Computed values

an unsupported 6-cation-layer ZrO$_{2}$ (110) slab cleaved from the tetragonal P42/nmc phase (indexed on a 3.6 × 3.6 × 5.2 Å cell, with 2 × (O replaced by 2 F) on each face per 26 Å² cell) was studied in r²SCAN+rVV10 (remark: not checked against measurements), where its energy of the parent bulk crystal relative to the bulk monoclinic (P21/c) phase equals 60.9 meV per cation.
Within r²SCAN+rVV10, a free-standing (001) film of 6 cation layers cut from tetragonal (P42/nmc) HfO2 (indexed on a 3.6 × 3.6 × 5.2 Å cell, with 1 NH3 taken up on each face per 25 Å² cell) (remark: not checked against measurements) is found to have an energy of the parent bulk crystal relative to the bulk monoclinic (P21/c) phase of 127.8 meV per cation.